compound; symmetry; case; functional; result
vacancy-ordered double perovskite Cs2TeBr6; Fm-3m; -; r2SCAN; static permittivity 7.4
CuCo7; P-6m2; -; SevenNet-l3i5 (machine-learned potential); "elastic constant C44 53.99 GPa; Poisson's ratio (Hill average) 0.341; longitudinal speed of sound in a polycrystal 5.324 km/s; transverse speed of sound in a polycrystal 2.613 km/s; elastic Debye temperature 392.1 K"
UBi2O6; P-3m1; -; HISS; "calculated smallest direct gap 3.750 eV; hole mass (harmonic mean over directions) 1.295 m_e"
BaYCu2Pb2; P-3m1; -; revTPSS; density of states within about 0.2 eV of the Fermi level 0.482 states/eV per atom
CdBr₃; C2, No. 5; -; HSE06; mean electron mass 0.96 m_e
Os₄CuV₅; P4/mmm, No. 123; -; PET-OMat-S (machine-learned potential); "shear modulus (Hill average) 93.50 GPa; Young's modulus (Hill average) 248.4 GPa; elastic constant C11 339.9 GPa; elastic constant C12 196.4 GPa; elastic constant C13 204.8 GPa; elastic constant C33 288.3 GPa"
HfSn₃S₃Se₅; P3m1, No. 156; ε_biax = -1% in the (0001) plane; rev-vdW-DF2; calculated band gap 0.43 eV
Zn4SeSTe2; Aem2; -; EV93; calculated band gap 1.74 eV